Computed values

HSE06 run on cubic chromium palladium platinum nitride (Cr6PdPtN2) in No. 225 finished: bulk modulus = 286 GPa
r2SCAN run on rhombohedral Cd2Mg2SeTe3 in No. 160 finished: lowest optical phonon at the zone centre (negative if imaginary) = 25.46 cm⁻¹
PBEsol run on CrB-type VB, +2.4% biaxial strain in (100), no Poisson relaxation finished: calculated band gap = 0.00 eV [measured: unstrained VB (Cmcm): band gap 0 eV (metallic, no gap)]
r2SCAN+D3(BJ) run on monoclinic Ta2CSe2 in No. 12 finished: volume = 17.3 Å³ per atom
vdW-DF2 run on Ba2Ga3Si in Amm2 finished: calculated band gap = 0.00 eV
PBEsol run on trigonal MgTlSbCl6 in No. 149 (remark: without LO-TO splitting) finished: top optical phonon = 283 cm⁻¹
QSGW run on tetragonal zinc hafnium nitride (ZnHfN2) in No. 122 finished: calculated smallest direct gap = 4.324 eV
r2SCAN run on orthorhombic intermetallic Ir2PtZn4 in No. 65 finished: electron-phonon coupling constant λ = 0.281, electrons' mean free path at 300 K = 12.19 nm
HISS run on In5N2AsSb2 in Cm finished: calculated band gap = 0.00 eV
r2SCAN+SOC run on Nb2GaP in R-3m finished: calculated band gap = 0.00 eV
MACE-MPA-0 (machine-learned potential) run on tetragonal ordered In0.5Ga0.5Te in No. 140, -1.5% uniaxial strain parallel to [100] (remark: without LO-TO splitting) finished: top optical phonon = 210 cm⁻¹
r2SCAN run on Cs2NaRhF6 in Fm-3m, +4.5% biaxial strain in the (001) plane finished: density = 4.780 g/cm³, mean distance to the nearest neighbour = 2.250 Å, shortest distance from F to its first shell of neighbours = 1.996 Å, longest distance from F to its first shell of neighbours = 2.011 Å, strain normal to the (001) plane = -3.191 %
r2SCAN run on trigonal MgZn3Se3Te in No. 156, +1% biaxial strain in (11-20), no Poisson relaxation finished: energy relative to the unstrained cell = 2.023 meV/atom, mean in-plane stress, positive in tension = 1.263 GPa
SCAN+rVV10 run on CsK4ClI4 in Immm (remark: doubtful: it includes the strain energy of another functional's geometry) finished: energy of mixing from Cs5ClI4 and K5ClI4 in the Immm structure = 9.578 meV/atom
HSE12s run on tetragonal intermetallic SrMgTaPt2 in No. 119 finished: density of states within about 0.2 eV of the Fermi level = 0.846 states/eV per atom
r2SCAN run on trigonal intermetallic TiNbAu in No. 164 finished: resistivity times mean free path, ρλ (along c) = 26.39 10⁻¹⁶ Ω m²